Calculated properties

Calculations on MnSnNi6 in Fm-3m, No. 225 with r2SCAN yield a bulk modulus of 181 GPa.
Calculations on TaNb2Mo3 in Cmmm, No. 65 with PET-OMat-S (machine-learned potential) yield a bulk modulus of 214 GPa.